Rh2Co3Ni (P3m1), (11-20) surface, 6.4 Å film; HSE06; calculated band gap: 0.00 eV
Al4AsSb3 (P3m1); HSE06; calculated band gap: 0.94 eV
InAl7N8 (Pm), P atom occupying a N lattice site (site 2 of 8), site fraction 1/16; DD-r2SCANH; calculated widest gap near the Fermi level: 3.962 eV; calculated gap between filled and empty levels: 3.962 eV
PtAu4 (I4/m); HSE06; calculated band gap: 0.00 eV
Ca3ScCoO6 (R-3c); HSE03; calculated widest gap near the Fermi level: 4.340 eV; calculated gap between filled and empty levels: 4.340 eV
Rh2ZnIn2 (P4/mbm); vdW-DF3-opt1; calculated band gap: 0.00 eV
TaW3Se8 (Pmm2); rev-vdW-DF2; volume: 20.9 Å³/atom
Y6LuGaO (F-43m); r²SCAN; formation energy: -0.77 eV/atom
CaBe2Ge2-type SrPd2Sb2, (100) slab, 13.9 Å thin film; HSEsol; calculated band gap: 0.00 eV [experimental value: bulk SrPd2Sb2 (CaBe2Ge2 type, P4/nmm): band gap = 0 eV (a metal, no gap)]
Ti2Ni2Zn3 (R-3m); PBEsol; lowest optical phonon at the zone centre (negative if imaginary): 102.7 cm⁻¹
Hf6GaP2 (P-62m), (10-10) slab, 6.2 Å thin film; optB88-vdW; work function: 3.99 eV
Au3Ag3Ga (P6_3/m), (0001) slab, 11.8 Å thin film; HSE06; density of states within about 0.2 eV of the Fermi level: 0.275 states/eV per atom
HfZr2C3, (10-10) slab, slab thickness ca. 11 Å, Miller indices {211} in the underlying cubic lattice, B substitution at the outermost C positions; r²SCAN; work function: 3.83 eV
Ni4Cu3Al (Pmm2), neutral Cu-site vacancy (site 3 of 3), 32-atom simulation cell, with respect to the elemental phases; r2SCAN+rVV10; formation energy: 1.53 eV
MgZrPtAg (F-43m); r²SCAN; density of states within about 0.4 eV of the Fermi level: 0.602 states/eV per atom
MnPd6Ni (P4/mmm); PBEsol+DMFT; largest lasting moment of a d shell in the paramagnet: 4.163 μB; largest instantaneous moment of a d shell: 4.238 μB
TlZnCl3 (Cc), neutral Cl-site vacancy (site 2 of 3), 30-atom host supercell; HSE06; calculated widest gap near the Fermi level: 2.371 eV; calculated gap between filled and empty levels: 1.441 eV; net spin moment of the cell: 1 μB; largest spin moment on one atom: 0.166 μB
Cu2ZnGeTe4 (I-42m), Ni substituting for Ge, 1 in 4; r²SCAN; lattice constant a: 6.020 Å; lattice constant c: 11.78 Å; mean distance from the doped site to its 4 nearest neighbours: 2.468 Å; change in volume per atom: -1.995 %
AgTl2CrCl6 (C2/m), (010) slab, 6.9 Å thin film; PBEsol; surface energy: 0.20 J/m2
Mg2Pt4Pd2B (I4/mmm), (101) slab, 9.3 Å thin film; PBEsol (remark: doubtful); density of states within about 0.2 eV of the Fermi level: 0.605 states/eV per atom
Hf2ZrRhAu2Al3 (Amm2), neutral Hf-on-Au antisite, 36-atom cell, from the pure elements; rev-vdW-DF2 (remark: doubtful: it includes the strain energy of another functional's geometry); formation energy: 3.49 eV
HgZn2STe2 (P3m1), neutral Hg-site vacancy, 24-atom simulation cell, with respect to the elemental phases; HSE06 (remark: doubtful: it includes the strain energy of another functional's geometry); formation energy: 1.34 eV
Ni3AuZn2 (P4/mmm), (101) slab, 8.0 Å thin film; r²SCAN; surface energy: 1.78 J/m2
CaLa3Fe4O12 (Pm), neutral O-site vacancy (site 7 of 8), 40-atom host supercell; PBEsol+DMFT; largest lasting moment of a d shell in the paramagnet: 4.618 μB; largest instantaneous moment of a d shell: 4.652 μB